compound & case & method & remark & XPS chemical shift of Hf 4f7/2 from the substrate component [eV] \\
\hline
hydroxylated monoclinic HfO2(-111), with 2.3 terminal OH and 2.3 bridging OH per nm² & Hf atom (in C9H24HfN3O3; bonded to 3 N, and to 2 O of the surface) of the adsorbed product of the step O-Hf(NEtMe)3* + O3 → O-Hf(NEtMe)2(NMeCHMe-OOOH)* (earlier: Hf(NEtMe)4 binds at O-H and loses NEtMe as HNEtMe), coverage 0.76 per nm² & PBEsol ΔSCF on r2SCAN+rVV10 geometries & its lab check passed, but had no case like this; the product may have lower forms; less sure for a transition metal in a compound & -0.46 \\